{"compound": "NiNbTi4", "space_group": "P4/mmm", "method": "r2SCAN", "volume-specific absorption cross-section σ_abs/V of a small sphere in H₂O (400–700 nm) [μm²/μm³]": 15, "volume-specific absorption cross-section σ_abs/V of a small sphere in H₂O (700–1350 nm) [μm²/μm³]": 3.9}